Computed values

Within DD-RSH-CAM, Re replacing Al in aluminum antimonide [F$\bar{4}$3m, no. 216] is found to have a Re–Sb nearest-neighbour bond length for charge +1 of 2.66 Å, an off-center distance of the Re dopant, charge state +1 of 0.04 Å, a Re–Sb nearest-neighbour bond length for charge 0 of 2.59 Å, an off-center distance of the Re dopant, charge state 0 of 0.04 Å, a Re–Sb nearest-neighbour bond length for charge -1 of 2.58 Å and an off-center distance of the Re dopant, charge state -1 of 0.13 Å.